Simulation summary

| Formula | Symmetry | Case | Theory | Remark | Result |
|---|---|---|---|---|---|
| Ti6Co7Al16 | Fm-3m | Zn substituting for Co (site 1 of 2), 1 in 7 | r2SCAN | - | substitution energy E<sub>sub</sub> 1.24 eV |
| GaAl<sub>6</sub>As<sub>7</sub> | I-4m2, No. 119 | H<sub>i</sub> (q = 0), relative to the pure elements, supercell of 28 atoms | LDA | doubtful: it includes the strain energy of another functional's geometry | E<sub>form</sub> 1.50 eV |
| B20 RuGe | - | Cl<sub>Ge</sub>, 12.5% Cl doping | r2SCAN | - | cell length a 4.895 Å; average bond length at the dopant site (13 nearest neighbors) 2.865 Å; ΔV/V (per-atom volumes) 2.559 % |
| LaAuO | R-3m | - | MACE-MPA-0 (machine-learned potential) | - | volume 21.5 Å^3/atom |
| BaSnO<sub>3</sub> | Imma, No. 74 | Sr<sub>Ba</sub>, 1 out of 6 | optB88-vdW | doubtful: it includes the strain energy of another functional's geometry | substitution energy E<sub>sub</sub> 0.03 eV |
| (1 1 0) TaFeRhZn surface | F-43m, No. 216 | 8.5 Å thick | PBEsol | - | work function φ 4.74 eV |
| (0 0 1) rock-salt NpAs surface | - | 11.4 Å thick | optPBE-vdW | - | net magnetization 1.95 μ_B/atom |
| Ba<sub>2</sub>BO<sub>3</sub>Br | P-3m1, No. 164 | Ga<sub>B</sub>, 1 out of 6 | HSE06 | - | calculated largest E<sub>g</sub> near the Fermi energy 4.748 eV; calculated gap between the highest occupied and lowest unoccupied levels 4.748 eV |
| Ba<sub>2</sub>Ga<sub>3</sub>Al<sub>4</sub>Ge | P-4m2, No. 115 | Ga<sub>i</sub> (q = 0), supercell size: 40 atoms | r2SCAN+SOC | - | DOS within ~0.4 eV of E<sub>F</sub> 0.268 states/eV per atom |
| MgCu<sub>2</sub>SnTe<sub>4</sub> | P-42m, No. 111 | Te<sub>Sn</sub> (q = 0), supercell size: 32 atoms | BEEF-vdW | - | DOS within ~0.4 eV of E<sub>F</sub> 0.215 states/eV per atom |
| TiVC | I-4m2 | (100) surface, 8.2 Å film | WC | - | work function φ 3.44 eV |
| Mo<sub>3</sub>Ir | Pm-3n, No. 223 | Re<sub>Ir</sub>, 1 out of 8 | SevenNet-0 (machine-learned potential) | - | substitution energy E<sub>sub</sub> 0.39 eV |